Crystal; Case; Theory; Remark; Log10 of the reaction probability per collision from the gas (300 °C, if the layer doesn't block it)
elementary step HCOOH* → CHOH* + O* on Cl-covered Mo(110) with 8.9 preadsorbed Cl atoms per nm²; 1.12 nm² of surface per periodic cell; harmonic transition-state theory on r²SCAN+rVV10//rev-vdW-DF2; "the same calculation in rev-vdW-DF2 missed its lab check on clean surfaces' barriers; the layer rearranges into a higher form than its reference, and a lower one may exist; any barrier to entering the layer is left out"; -5.1
surface reaction C2H2_ads → CHC_ads + H_ads on Rh(111) with 4.0 × 10¹⁴ cm⁻² of preadsorbed CH3C; 1.01 nm² of surface per periodic cell; harmonic transition-state theory on r²SCAN+rVV10//rev-vdW-DF2; "the same calculation in rev-vdW-DF2 missed its lab check on clean surfaces' barriers; any barrier to entering the layer is left out; the slab's lower magnetic state isn't used"; 0.0
the reaction Ru(EtCp)(dmpd)* → Ru(CH3C(CH)CHC(CH2)CH3)(EtCp)* + H* on Ru(0001) precovered with 0.6 (EtCp) per nm²; 1.59 nm² cell, dmpd: 2,4-dimethylpentadienyl; harmonic transition-state theory on RPBE//rev-vdW-DF2; "any barrier to entering the layer is left out; may be too fast, as any rise to the separated fragments isn't counted"; -20.7
reaction HCl* → Cl* + H* on Al-terminated θ-CuAl2(001) precovered with 9.6 Cl per nm²; 1.46 nm² of surface per periodic cell; harmonic transition-state theory on RPBE//rev-vdW-DF2; "the layer has a lower arrangement that the search missed; the surface itself rearranges; may include a further rebuilding of the surface; any barrier to entering the layer is left out"; -10.7